DFT results

scandium-doped wurtzite AlN (25% of cation sites), (0001) film at +1% biaxial strain, one quasi-random Al36Sc12N48 cell
functional: LDA
remark: the same calculation in r2SCAN+rVV10 missed its lab check
in-plane optical dielectric constant (perpendicular to c): 5.16
ε_∞,∥: 5.45

bare Rh(111), surface Rh atom (bonded to 9 Rh, and to Al of the adsorbate; level with the adsorbate-free surface's top heavy atom) beside reacted AlMe2Cl (split into CH3AlCl (on Rh) and CH3 (on Rh)), coverage 1.01 per nm²
functional: r2SCAN ΔSCF on r2SCAN+rVV10 geometries
remark: its lab check passed, but had no case like this; other products may be lower
Fermi-referenced Rh 3d5/2 XPS binding energy calibrated to a single measured peak: 306.88 eV
Rh 3d5/2 binding energy shift relative to the substrate peak: -0.34 eV
Rh 3d5/2 BE shift from the substrate line (initial-state part only): -0.53 eV
Rh 3d5/2 core-level shift from the substrate line (final-state part only): 0.19 eV

N2O(ads) → NO(ads) + N(ads) on Ru(0001) at a PhEt precoverage of 1.3 nm⁻², 1.59 nm² cell, PhEt: ethylbenzene
functional: harmonic transition-state theory on RPBE//rev-vdW-DF2
log10(k_f/s⁻¹) at 200 °C: 9.9
log10(k_f/s⁻¹) at 300 °C: 10.4
log10(k_f/s⁻¹) at 400 °C: 10.8
log10 of the reverse rate constant in s⁻¹ at 300 °C, per site at unit coverages: -6.2
log10(reaction probability per collision from the gas) at 300 °C, site blocking by the layer ignored: -3.1

isolated Li⁰–Ir⁰ atom pair, lowest electronic state found, relative to the separate atoms
functional: scalar-relativistic LDA
remark: not checked against measurements; lacks spin-orbit coupling, which matters here
interaction energy at a separation of 1.3 Å: 4.576 eV
interaction energy at a separation of 1.4 Å: 2.077 eV
interaction energy at a separation of 1.5 Å: 0.481 eV
interaction energy at a separation of 1.6 Å: -0.566 eV
interaction energy at a separation of 1.8 Å: -2.106 eV
interaction energy at a separation of 2 Å: -2.908 eV

SiH2Cl2 adsorbed on the clean Al(111) surface, coverage 0.91 per nm², intact
functional: rev-vdW-DF2
remark: the same calculation in r2SCAN+rVV10 missed its lab check; partly dissociated, with a bond stretched by over 18%; at best metastable, as a reacted form is lower in r2SCAN+rVV10
adsorption energy (negative if bound): -0.89 eV

gas-phase reaction NiHF → Ni + HF
functional: transition-state theory on PBE0-D3(BJ)
remark: not checked against measurements
log10 k_uni (s⁻¹) in the high-pressure limit at 200 °C: -6.9
log10 k_uni (s⁻¹) in the high-pressure limit at 300 °C: -3.4
log10 k_uni (s⁻¹) in the high-pressure limit at 400 °C: -0.9

gadolinium-doped wurtzite GaN (8.33% of cation sites), stress-free, one quasi-random Ga44Gd4N48 cell, single domain
functional: HSE06
remark: not checked against measurements
33 component of the piezoelectric stress tensor e: 1.02 C m⁻²
31 component of the piezoelectric stress tensor e: -0.47 C m⁻²
15 component of the piezoelectric stress tensor e: -0.29 C m⁻²
clamped-film piezoelectric coefficient e31,f: -0.80 C m⁻²

Si(100)-(2×1), with one H on each dimer atom, inhibitor layer of aniline (bound by aniline → C6H6N* + H*, opening a bond of the surface), 1.18 nm² cell
functional: r2SCAN+rVV10
remark: this method missed its lab check on layers' densities and losses; this layer may not form
differential adsorption reaction energy per molecule, 0 → 0.8 molecules/nm² (negative = exothermic): -0.59 eV
differential adsorption reaction energy per molecule, 0.8 → 1.7 molecules/nm² (negative = exothermic): -0.95 eV
differential adsorption reaction energy per molecule, 1.7 → 2.5 molecules/nm² (negative = exothermic): -0.40 eV
differential adsorption reaction energy per molecule, 2.5 → 3.4 molecules/nm² (negative = exothermic): -0.51 eV

W-O bond breaking by H2O, with assistance from NH3, in the water-solvated WO2(OH)-OWO2OH cluster model of WO3, 3 further explicit waters, etchant at 1 mol/L, hydrolysis
functional: LC-ωPBE-D3(BJ)/SMD//B3LYP-D4
remark: this method missed its lab check; the metal has fewer neighbors than in many solids, so may react far more easily than its film; the metal may hold too few waters; ωB97M-V's barriers on metals are below measured ones; forms with a further bridge, which can be much lower, were left out
overall free-energy barrier ΔG‡ (25 °C, largest climb from the reactants or any earlier minimum): 51.5 kJ mol⁻¹
log10(k_Eyring/s⁻¹) per bond at 25 °C with 1 mol/L etchant: 3.8

reaction ZnClI(g) → ZnI(g) + Cl(g)
functional: B2GP-PLYP-D3(BJ)//ωB97X-D3(BJ)
remark: not checked against measurements
BDE(0 K): 4.24 eV

amorphous In-Ga-Zn oxide (In:Ga:Zn = 1:3:2), O atom (bonded to 1 In, 2 Ga and 1 Zn; 3.46 Å from the defect) at interstitial H (charge +1; as a hydroxyl; nearest metals Zn at 2.4 Å, Ga at 2.4 Å, In at 2.7 Å, Zn at 3.1 Å and In at 3.1 Å)
functional: LAK on r2SCAN geometries
remark: such values missed their lab check; a learned potential made the glass
C_Q(¹⁷O): 1.51 MHz

perovskite SrTiO3 with 1 Ga for Ti and 1 F for O in 8 formula units, lowest arrangement found, stress-free, space group Pm, pseudocubic axes a ≤ b ≤ c
functional: PBEsol on r2SCAN+rVV10 geometries
remark: not checked against measurements; its symmetry isn't settled
average gallium Born charge along a: 4.35 e
average Z*_bb(Ga): 4.37 e
average c-axis Born charge of gallium: 3.53 e
average oxygen Born charge along a: -3.12 e
average Z*_bb(O): -3.13 e
average c-axis Born charge of oxygen: -2.92 e